GaNi14Ta (P4/mmm), neutral V_Ni center (site 3 of 5), vs. pure elements, 32 atoms/cell | DFT-PBEsol | formation energy: 1.96 eV
Al5CoCu3Ni (P4mm), (110) surface, slab thickness = 4.1 Å | HSEsol (remark: doubtful) | spin polarization near the Fermi level: -7.58 %
Pd2S4U (C2/c), P_S center, site fraction 1/16 | DFT-PBEsol | a-axis lattice constant: 8.975 Å | b: 11.80 Å | c-axis lattice parameter: 6.334 Å | average nearest-neighbor distance at the 2-coordinate dopant site: 2.301 Å | atomic volume change ΔΩ/Ω_0: -1.379 %
Y2Zn3Zr (P-3m1), (10-10) surface, slab thickness = 8.4 Å | HISS (remark: doubtful: it includes the strain energy of another functional's geometry) | specific surface energy: 1.39 J m⁻²